| formula | symmetry | method | ΔE_f [eV atom⁻¹] |
|---|---|---|---|
| Na2LaAtO6 | R-3, rhombohedral | r2SCAN | -1.66 |